DFT results

Sn-doped rutile TiO$_2$ (2 Sn replacing Ti in 8 formula units), one quasi-random cell, stress-free, space group P1, the ideal rutile cell's axes a ≤ b, single domain at 0 K and fixed strain by PBEsol (remark: the same calculation in r2SCAN+rVV10 missed its lab check; functionals disagree on how polar it is; the cell is polar, so this may be a frozen ferroelectric's response; undoped rutile TiO2 comes out much too soft) => smallest principal component of the static permittivity tensor 58.9, intermediate principal static relative permittivity 83.6, maximum principal static relative permittivity 190